Simulation summary

the aqueous [Ir(NH3)(H2O)5]4+ complex (octahedrally coordinated, doublet spin state) was studied in ωB97M-V/SMD//B3LYP-D4 with no outer waters, where its Ir–NH3 Wiberg bond index equals 0.57, its minimum iridium–water Wiberg bond index equals 0.34 and its largest Ir–water Wiberg bond order equals 0.52.